Formula  Symmetry  Case  Functional  Electron band mass [m_e]
Y3Ga3In2N8  P2/m, #10  -  PBEsol  0.19
Sr3Ti2O7  Imm2  on the lattice of Ca3Ti2O7  r²SCAN-L  0.62
cubic double perovskite Sr2AlTaO6  -  -  vdW-DF3-opt2  0.82
C32H22CuN8O4S4  P1, #1  -  HSE06+D3(BJ)  2.98
SeO3  Cmcm, #63  at a pressure of 1 GPa  HSE06+D3  0.65
BaSrTl2I6  R3, #146  under uniaxial strain of +4.5% in the [0001] direction, other dimensions fixed  PBEsol  0.94
C8H8N2Se2  C2/c, #15  at a pressure of 3 GPa  r²SCAN+D3(BJ)  0.90
P4SO7  P-1, #2  -  rev-vdW-DF2  1.52
Rb2InBiBr6  R3, #146  -  PBEsol  0.33
HgWO4  I41/a, #88  -  PBEsol  0.52
AgAuZnSiS4  I-4, #82  -  HLE16  0.30
Mg2AsBiO6  R3, #146  -  mBJ  0.85